Computed values

Q: What does HSE06 ΔSCF on r2SCAN+rVV10 geometries give for an O atom (bonded to C; 3.0 Å above the adsorbate-free surface's top heavy atom; one of 3 alike) of intact adsorbed Mo(CO)6 on bare, unpassivated (001) surface of the monoclinic polymorph of HfO2 (θ = 0.95 nm⁻²) (remark: its lab check passed, but had no case like this; the surface is metastable, as it has a lower form; a bond of the surface opens)?
A: The O 1s core-level binding energy (CLBE, from the surface's pre-adsorption vacuum level, aligned to one measured peak) is 538.40 eV and the ΔE_B(O 1s) relative to the substrate line is 2.36 eV.

Q: What does PBEsol ΔSCF on r2SCAN+rVV10 geometries give for a surface O atom (bonded to Si, and to C of the adsorbate; 1.3 Å below the adsorbate-free surface's top heavy atom) beside reacted CO (turned into C2H3O (with CH3 from the slab, on O)) on α-cristobalite SiO2(101) with 4.9 OCH3 per nm² (coverage 0.61 per nm²) (remark: its lab check passed, but had no case like this; other products may be lower)?
A: The O 1s core-level binding energy (CLBE, from the surface's pre-adsorption vacuum level, aligned to one measured peak) is 537.57 eV and the ΔE_B(O 1s) relative to the substrate line is 0.71 eV.

Q: What does r2SCAN ΔSCF on r2SCAN+rVV10 geometries give for a surface O atom (bonded to 3 Al, and to B of the adsorbate; level with the adsorbate-free surface's top heavy atom) beside intact adsorbed BH3 on clean (0001)-oriented α-Al2O3 surface (θ = 0.73 nm⁻²) (remark: its lab check passed, but had no case like this)?
A: The O 1s core-level binding energy (CLBE, from the surface's pre-adsorption vacuum level, aligned to one measured peak) is 536.87 eV, the ΔE_B(O 1s) relative to the substrate line is 1.53 eV, the initial-state part of BE(O 1s) − BE(substrate O 1s) is 1.14 eV and the core-hole screening contribution to the O 1s BE shift relative to the substrate signal is 0.39 eV.